film of Ir2P(100) [Fm-3m] on CaSnF6(11-20) [R-3] by r²SCAN+rVV10 (remark: this method failed a lab check: work of separation) => work of interfacial separation 0.602 J/m²
Hf3AlC [Cmcm], (130) surface by r²SCAN => specific surface energy 2.1 J/m²